interstitial O near SiO2 on the (0001) and (000-1) faces of 4H-SiC, 3.9 Å into the amorphous SiO2 from interface 2, the C face, (000-1), of 4H-SiC against SiO2, bonded to 2 Si at charge 0, bonded to 2 Si at charge -2; hybrid DFT (HSE06) (remark: one site in one model; includes a wider rearrangement of the stack; its rebonding leaves an atom further out short of a bond; the defect moves or rebonds away from this site; not converged with the cell's size; its depth differs with its charge; this method missed its lab check); effective correlation energy U (charge -1): 0.20 eV
oxygen interstitial near the interface between orthorhombic HfO2(100) and amorphous SiO2, 1.2 Å into the amorphous SiO2 from interface 1, bonded to 2 O at charge +2, bonded to 1 Hf + 1 Si at charge -2; HISS (remark: one site in one model; not converged with the cell's size; the same calculation in HSE06 missed its lab check); effective correlation energy U (charge -1): -0.33 eV